Calculated properties

According to ωB97M-V//r2SCAN+rVV10, the reaction AlMe2* → AlMe* + Me* (further dissociation; following AlMe3 → AlMe2* + Me*; the grafted Al is bonded to two O and one Zn of the surface) on clean ZnO(10-10) (wurtzite) (lateral cell area of 1.34 nm²) (remark: not checked against measurements) has a reaction energy of -0.01 eV.
At the rev-vdW-DF2//r2SCAN+rVV10 level, the etch step (*N)2(*NH)SiF + HF(g) + HF(g) → (*N)(*NH)SiF2 + *NH + HF(g) (HF breaking the Si-N back bond (to *N), with a second HF as the proton's relay) on (0001) surface of β-Si3N4 with 6.0 NH2 nm⁻² and 6.0 NH nm⁻² (A = 1.50 nm² per surface cell) (remark: not checked against measurements) shows a reaction energy (from the separated reactants to the separated products) of 0.24 eV, a reaction energy (from the separated reactants to the separated products, at the best site found) of -0.18 eV and a reaction energy (from the separated reactants to the adsorbed products, before desorption) of -0.07 eV.
According to r2SCAN+rVV10//rev-vdW-DF2, the decomposition of SiCl2F2* into SiClF2* and Cl* over Ni/Si-terminated NiSi(010) (lattice constants ordered b < a < c) (remark: not checked against measurements) has a reaction energy (each species adsorbed separately) of -1.25 eV.
At the r2SCAN+rVV10//rev-vdW-DF2 level, the reaction HI* + O* → OH* + I* on Mo/Si-terminated tetragonal MoSi2(110) (remark: not checked against measurements) shows a reaction energy (each species adsorbed separately) of -0.86 eV.
At the r2SCAN+rVV10//rev-vdW-DF2 level, the elementary step Mo(CH2CHCH2)(CO)2* + * → Mo(CH2CHCH2)(CO)* + CO* on Mo(111) (remark: this method puts whole depositions too far uphill) shows a reaction energy (each species adsorbed separately) of 0.11 eV.
According to r2SCAN+rVV10//rev-vdW-DF2, ring-opening reaction of cyclo[CCCHCHCCHCHCH]* to adsorbed CHCHCCCHCHCCH over Rh(100) (remark: not checked against measurements) has a reaction energy (each species adsorbed separately) of -1.11 eV.
According to HSE06-D3(BJ)//r2SCAN+rVV10, the etch step (*Si)SiF3 + Br(g) → *Si• + SiBrF3(g) (Br• breaking the last Si-Si back bond; once the site has reacted with 2 F2) on Si(100) 2×1 with both atoms of every dimer bearing one F (A = 1.18 nm² per surface cell) (remark: not checked against measurements; its electronic state is in doubt; without the halogen atom's spin-orbit coupling) has a reaction energy (from the separated reactants to the adsorbed products, before desorption) of -2.19 eV.
According to r2SCAN+rVV10//rev-vdW-DF2, cleavage of iodine from surface-bound SiHI3, with SiHI2 and I both staying adsorbed, on Mo5Si3(110) terminated by silicon (remark: not checked against measurements) has a reaction energy (each species adsorbed separately) of -2.42 eV.
At the optB88-vdW//rev-vdW-DF2 level, the loss of one H atom from adsorbed CH3CHCH2 to the N/Ti-terminated TiN(100) surface, leaving CH2CHCH2* and H* (remark: not checked against measurements) shows a reaction energy (each species adsorbed separately) of 0.33 eV.
According to rev-vdW-DF2, the reaction OH* → H* + O* on Ir(100) (remark: not checked against measurements) has a reaction energy (each species adsorbed separately) of 0.02 eV.
According to PBE0-D3(BJ) on r2SCAN+rVV10 geometries, the reaction Zn-O + HCl → Zn-Cl + H-O of one molecule with one Zn-O bond in a-InGaZnO4 (at a single typical bond 1.95 Å long, where the attacked zinc has 4 Zn–O bonds and the leaving oxygen has 2 O–Zn and 2 O–In bonds, the reacting one at 93°, 93° and 127° to the others) (remark: the same calculation in r2SCAN+rVV10 missed its lab check on reaction energies; a learned potential made the glass; other bonds change too; the search is unsure in glasses with a metal; the molecule falls apart with no barrier; the attacked bond doesn't fully break) has a reaction energy (from the free gas and the empty glass, negative if favourable) of 1.07 eV.
At the optB88-vdW//rev-vdW-DF2 level, the reaction Ti(N(CH3)2)3(Cp)* + H* → Ti(N(CH3)2)3* + CpH* on Si-terminated TiSi(210) (axes b < c < a) (remark: this method puts whole depositions too far uphill) shows a reaction energy (each species adsorbed separately) of -0.83 eV.